gaseous Cl2O (name: dichlorine monoxide) was studied in ωB97M-V//ωB97X-D3(BJ), where its chlorine 3p character of the attached electron's orbital in the greatly elongated anion equals 90 % and its oxygen 2p character of the attached electron's orbital in the greatly elongated anion equals 7 %.